Computed values

compound  case  method  remark  free-surface segregation energy from an interstitial site in bulk NiSi (negative if bound) (solute on the graphene fracture surface) [eV]
interstitial C at the coincidence interface of Pnma NiSi(010) with two sheets of graphene  area per solute 1.13 nm², commensurate at 4:21 surface cells, twist angle of 12.6°, in-plane strains of 2.4% and 1% in the graphene  r2SCAN+rVV10  not checked against measurements; an idealized interface, with no sites tried inside the graphene  3.29